Computed values

We ran r2SCAN with a full core hole on an O atom (neighbours Ga at 1.96 Å (which has 4 O), Ga at 2.00 Å (4 O), Ga at 2.02 Å (5 O), In at 2.17 Å (5 O); 2.41 Å from the defect) at an O vacancy (charge +2; the missing O was bonded to 1 In, 2 Ga and 1 Zn; nearest metals In at 2.3 Å, Zn at 2.3 Å, Ga at 2.4 Å, Ga at 2.7 Å and Ga at 2.9 Å) in amorphous-phase InGaZnO₄ (remark: such values missed their lab check; a learned potential made the glass; includes a lasting rearrangement of the glass) and found that its change in oxygen K-edge X-ray absorption onset energy from that of the same atom without the defect is -0.12 eV and its shift of the intensity-weighted mean energy of the O K-edge absorption vs. the same atom with the defect absent is -0.38 eV. When an O atom (neighbours Ga at 1.87 Å (which has 4 O), Zn at 1.95 Å (4 O), Zn at 2.03 Å (5 O), Zn at 2.20 Å (5 O); 3.74 Å from the defect) at an O vacancy (charge +2; the missing O was bonded to 1 In, 1 Ga and 1 Zn; nearest metals Ga at 1.9 Å, In at 2.1 Å, Zn at 2.3 Å, Zn at 3.2 Å and Zn at 3.3 Å) in amorphous indium gallium zinc oxide with an atomic ratio of In:Ga:Zn = 1:1:4 is calculated with r2SCAN with half a core hole (remark: such values missed their lab check; a learned potential made the glass; includes a lasting rearrangement of the glass), the change in oxygen K-edge X-ray absorption onset energy from that of the same atom without the defect is 0.51 eV and the shift of the intensity-weighted mean energy of the O K-edge absorption vs. the same atom with the defect absent is -0.21 eV. We ran r2SCAN with a full core hole on an O atom (of a hydroxyl; neighbours In at 2.10 Å (which has 4 O), In at 2.13 Å (5 O); H at 0.983 Å; 0.98 Å from the defect) at interstitial H (charge +1; as a hydroxyl; nearest metals In at 2.7 Å, In at 2.8 Å, In at 3.1 Å, In at 3.2 Å and In at 3.2 Å) in amorphous-phase In₂O₃ (remark: such values missed their lab check; a learned potential made the glass; includes a lasting rearrangement of the glass) and found that its change in oxygen K-edge X-ray absorption onset energy from that of the same atom without the defect is 1.87 eV and its shift of the intensity-weighted mean energy of the O K-edge absorption vs. the same atom with the defect absent is 1.28 eV.